Calculated properties

PET-OMAD-S (machine-learned potential) run on orthorhombic Sr6SiGeO2 (space group #44), at 1.5 gigapascals finished: lowest optical phonon at the zone centre (negative if imaginary) = 14.58 cm⁻¹